Calculated properties

Within r2SCAN+rVV10 shifted to the HSE06 gap, GaMgAgTe<sub>3</sub> (space group Cm) is found to have a refractive index at long wavelengths of 2.76, an electronic permittivity of 7.59, a refractive index at 589 nm of 3.05, a birefringence at long wavelengths of 0.040, a birefringence at 589 nm of 0.474 and an onset of direct absorption at 1 per μm of 1.21 eV.

Bi<sub>2</sub>Ca<sub>3</sub>Li<sub>3</sub>Sb (space group P-62m) was studied in r2SCAN+rVV10 shifted to the HSE06 gap, where its refractive index at long wavelengths equals 3.12, its electronic permittivity equals 9.74, its refractive index at 589 nm equals 3.95, its birefringence at long wavelengths equals 0.021, its birefringence at 589 nm equals 0.379 and its onset of direct absorption at 1 per μm equals 1.50 eV.

C<sub>13</sub>H<sub>13</sub>O<sub>5</sub>PW (space group P-1) was studied in r2SCAN+rVV10 shifted to the HSE06 gap, where its refractive index at long wavelengths equals 1.96, its electronic permittivity equals 3.85, its refractive index at 589 nm equals 2.06, its birefringence at long wavelengths equals 0.087, its birefringence at 589 nm equals 0.120 and its Abbe number equals 12.

Bi<sub>2</sub>AcRb<sub>3</sub>Se<sub>6</sub> (space group C2/m) was studied in r2SCAN shifted to the HSE06 gap + SOC, where its refractive index at long wavelengths equals 2.73, its electronic permittivity equals 7.44, its refractive index at 589 nm equals 3.40, its birefringence at long wavelengths equals 0.238, its birefringence at 589 nm equals 0.573 and its onset of direct absorption at 1 per μm equals 2.19 eV.

Within r2SCAN+rVV10 shifted to the HSE06 gap, NpCs<sub>4</sub>O<sub>5</sub> (space group I4) is found to have a refractive index at long wavelengths of 1.82, an electronic permittivity of 3.33, a refractive index at 589 nm of 1.86, a birefringence at long wavelengths of 0.084, a birefringence at 589 nm of 0.087 and a Abbe number of 36.

C<sub>6</sub>H<sub>12</sub>CuN<sub>6</sub>O<sub>10</sub> (space group P-1) was studied in r2SCAN+rVV10 shifted to the HSE06 gap, where its refractive index at long wavelengths equals 1.62, its electronic permittivity equals 2.63, its refractive index at 589 nm equals 1.64, its birefringence at long wavelengths equals 0.245, its birefringence at 589 nm equals 0.258 and its Abbe number equals 53.

CaZrS<sub>3</sub>O<sub>12</sub> (space group R3c) was studied in r2SCAN shifted to the HSE06 gap, where its refractive index at long wavelengths equals 1.57, its electronic permittivity equals 2.46, its refractive index at 589 nm equals 1.59, its birefringence at long wavelengths equals 0.000, its birefringence at 589 nm equals 0.000 and its Abbe number equals 49.

Nb4Co5Sb5 (space group I-4) was studied in r2SCAN shifted to the HSE06 gap, where its refractive index at long wavelengths equals 4.22, its electronic permittivity equals 17.8, its refractive index at 589 nm equals 5.99, its birefringence at long wavelengths equals 0.015, its birefringence at 589 nm equals 0.094 and its onset of direct absorption at 1 per μm equals 1.86 eV.

Within r2SCAN+U shifted to the HSE06 gap, Na2NiSi4O10 (space group P-1) is found to have a refractive index at long wavelengths of 1.57, an electronic permittivity of 2.45, a refractive index at 589 nm of 1.58, a birefringence at long wavelengths of 0.016, a birefringence at 589 nm of 0.017 and a Abbe number of 64.

PmSmO2Cl2 (space group P4mm) was studied in r2SCAN shifted to the HSE06 gap, where its refractive index at long wavelengths equals 1.99, its electronic permittivity equals 3.95, its refractive index at 589 nm equals 2.02, its birefringence at long wavelengths equals 0.040, its birefringence at 589 nm equals 0.042 and its Abbe number equals 44.

Within r2SCAN+U shifted to the HSE06 gap, Mg2NbVO6 (space group R3) is found to have a refractive index at long wavelengths of 2.09, an electronic permittivity of 4.35, a refractive index at 589 nm of 2.16, a birefringence at long wavelengths of 0.025, a birefringence at 589 nm of 0.025 and a Abbe number of 17.

Within r2SCAN shifted to the HSE06 gap, BeSiAsP (space group I2<sub>1</sub>2<sub>1</sub>2<sub>1</sub>) is found to have a refractive index at long wavelengths of 2.98, an electronic permittivity of 8.91, a refractive index at 589 nm of 3.23, a birefringence at long wavelengths of 0.010, a birefringence at 589 nm of 0.013 and an onset of direct absorption at 1 per μm of 2.90 eV.

Within r2SCAN+U shifted to the HSE06 gap, WInO<sub>4</sub> (space group Cmmm) is found to have a refractive index at long wavelengths of 2.25, an electronic permittivity of 5.08, a refractive index at 589 nm of 2.40, a birefringence at long wavelengths of 0.279, a birefringence at 589 nm of 0.358 and an onset of direct absorption at 1 per μm of 2.24 eV.

Within r2SCAN shifted to the HSE06 gap, Np<sub>3</sub>YLi<sub>4</sub>Se<sub>8</sub> (space group R-3m) is found to have a refractive index at long wavelengths of 2.63, an electronic permittivity of 6.93, a refractive index at 589 nm of 3.05, a birefringence at long wavelengths of 0.320, a birefringence at 589 nm of 0.670 and an onset of direct absorption at 1 per μm of 1.47 eV.

Within r2SCAN shifted to the HSE06 gap + SOC, BiI<sub>3</sub>O<sub>9</sub> (space group P2<sub>1</sub>/c) is found to have a refractive index at long wavelengths of 2.14, an electronic permittivity of 4.57, a refractive index at 589 nm of 2.21, a birefringence at long wavelengths of 0.111, a birefringence at 589 nm of 0.122 and a Abbe number of 20.

Within r2SCAN+rVV10 shifted to the HSE06 gap, Ba<sub>2</sub>NCl (space group R-3m) is found to have a refractive index at long wavelengths of 2.17, an electronic permittivity of 4.69, a refractive index at 589 nm of 2.34, a birefringence at long wavelengths of 0.023, a birefringence at 589 nm of 0.014 and an onset of direct absorption at 1 per μm of 2.32 eV.

Within r2SCAN+U shifted to the HSE06 gap, UK<sub>3</sub>Si<sub>2</sub>O<sub>8</sub> (space group P-3m1) is found to have a refractive index at long wavelengths of 1.72, an electronic permittivity of 2.95, a refractive index at 589 nm of 1.75, a birefringence at long wavelengths of 0.012, a birefringence at 589 nm of 0.014 and a Abbe number of 28.

C<sub>6</sub>H<sub>2</sub>O<sub>2</sub>F<sub>4</sub> (space group P2<sub>1</sub>/c) was studied in r2SCAN+rVV10 shifted to the HSE06 gap, where its refractive index at long wavelengths equals 1.68, its electronic permittivity equals 2.84, its refractive index at 589 nm equals 1.72, its birefringence at long wavelengths equals 0.292, its birefringence at 589 nm equals 0.320 and its Abbe number equals 27.

Within r2SCAN shifted to the HSE06 gap, NaCuPuS3 (space group Cmcm) is found to have a refractive index at long wavelengths of 2.79, an electronic permittivity of 7.80, a refractive index at 589 nm of 3.11, a birefringence at long wavelengths of 0.675, a birefringence at 589 nm of 0.894 and an onset of direct absorption at 1 per μm of 1.55 eV.

Within r2SCAN+rVV10 shifted to the HSE06 gap, InHg<sub>2</sub>RbS<sub>4</sub> (space group I222) is found to have a refractive index at long wavelengths of 2.29, an electronic permittivity of 5.25, a refractive index at 589 nm of 2.42, a birefringence at long wavelengths of 0.367, a birefringence at 589 nm of 0.434 and a Abbe number of 13.

Within r2SCAN shifted to the HSE06 gap + SOC, LiTlPb2Cl6 (space group R3) is found to have a refractive index at long wavelengths of 2.03, an electronic permittivity of 4.13, a refractive index at 589 nm of 2.13, a birefringence at long wavelengths of 0.027, a birefringence at 589 nm of 0.028 and a Abbe number of 14.

CaAg<sub>3</sub>Li<sub>4</sub>F<sub>12</sub> (space group Im-3) was studied in r2SCAN shifted to the HSE06 gap, where its refractive index at long wavelengths equals 1.67, its electronic permittivity equals 2.80, its refractive index at 589 nm equals 1.71, its Abbe number equals 23, its onset of direct absorption at 1 per μm equals 3.69 eV and its calculated onset above band gap equals 0.55 eV.

Rb2Hg3Cl8 (space group C2/m) was studied in r2SCAN+rVV10 shifted to the HSE06 gap, where its refractive index at long wavelengths equals 1.76, its electronic permittivity equals 3.11, its refractive index at 589 nm equals 1.80, its birefringence at long wavelengths equals 0.183, its birefringence at 589 nm equals 0.200 and its Abbe number equals 28.

Within r2SCAN shifted to the HSE06 gap, Eu(SeO3)Br (space group Pnma) is found to have a refractive index at long wavelengths of 1.98, an electronic permittivity of 3.90, a refractive index at 589 nm of 2.42, a birefringence at long wavelengths of 0.211, a birefringence at 589 nm of 0.469 and an onset of direct absorption at 1 per μm of 2.27 eV.

Tl<sub>2</sub>KBS<sub>3</sub> (space group P2<sub>1</sub>/m) was studied in r2SCAN+rVV10 shifted to the HSE06 gap, where its refractive index at long wavelengths equals 2.54, its electronic permittivity equals 6.44, its refractive index at 589 nm equals 2.83, its birefringence at long wavelengths equals 0.363, its birefringence at 589 nm equals 0.620 and its onset of direct absorption at 1 per μm equals 2.43 eV.

Within r2SCAN+rVV10 shifted to the HSE06 gap, SbAs<sub>3</sub>Te<sub>6</sub> (space group P2<sub>1</sub>/m) is found to have a refractive index at long wavelengths of 5.01, an electronic permittivity of 25.1, a refractive index at 589 nm of 5.33, a birefringence at long wavelengths of 1.232, a birefringence at 589 nm of 1.464 and an onset of direct absorption at 1 per μm of 0.82 eV.

vacancy-ordered double perovskite TiCs<sub>2</sub>I<sub>6</sub> was studied in r2SCAN+rVV10 shifted to the HSE06 gap, where its refractive index at long wavelengths equals 2.29, its electronic permittivity equals 5.26, its refractive index at 589 nm equals 3.29, its onset of direct absorption at 1 per μm equals 1.95 eV, its calculated onset above band gap equals 0.15 eV and its onset of direct absorption at 10 per μm equals 2.16 eV.

Within r2SCAN shifted to the HSE06 gap + SOC, TlRb<sub>5</sub>F<sub>6</sub> (space group C2/m) is found to have a refractive index at long wavelengths of 1.54, an electronic permittivity of 2.38, a refractive index at 589 nm of 1.56, a birefringence at long wavelengths of 0.000, a birefringence at 589 nm of 0.000 and a Abbe number of 43.

Within r2SCAN+U shifted to the HSE06 gap, VIn<sub>2</sub>MgO<sub>6</sub> (space group P1) is found to have a refractive index at long wavelengths of 2.07, an electronic permittivity of 4.28, a refractive index at 589 nm of 2.14, a birefringence at long wavelengths of 0.125, a birefringence at 589 nm of 0.144 and a Abbe number of 17.

Within r2SCAN+rVV10 shifted to the HSE06 gap, Cs2SeCl6 (space group Fm-3m) is found to have a refractive index at long wavelengths of 2.06, an electronic permittivity of 4.25, a refractive index at 589 nm of 2.18, a Abbe number of 11, an onset of direct absorption at 1 per μm of 3.50 eV and a calculated onset above band gap of 0.22 eV.

ThOSe (space group P4/nmm) was studied in r2SCAN shifted to the HSE06 gap, where its refractive index at long wavelengths equals 2.68, its electronic permittivity equals 7.21, its refractive index at 589 nm equals 2.88, its birefringence at long wavelengths equals 0.110, its birefringence at 589 nm equals 0.180 and its onset of direct absorption at 1 per μm equals 2.70 eV.

Within r2SCAN+U+rVV10 shifted to the HSE06 gap, Mn<sub>4</sub>HgBr<sub>8</sub> (space group R-3m) is found to have a refractive index at long wavelengths of 1.83, an electronic permittivity of 3.34, a refractive index at 589 nm of 1.88, a birefringence at long wavelengths of 0.019, a birefringence at 589 nm of 0.017 and a Abbe number of 23.